Computed values

We ran PBEsol ΔSCF on r2SCAN+rVV10 geometries on a Cl atom (in Cl5Si2; bonded to Si; Cl-Si 2.23 Å) of the adsorbed product of the step O-H* + Si2Cl6 → O-Si(SiCl3)Cl2* + HCl (SiCl3 = trichlorosilyl) on hydroxylated m-HfO2(001) at a bridging OH coverage of 7.6 nm⁻² (surface coverage 0.95 nm⁻²) (remark: not checked against measurements; the product may have lower forms) and found that its core-level Cl 2p3/2 binding-energy shift (relative to Cl bonded to Si in gaseous Si2Cl6) is -3.21 eV.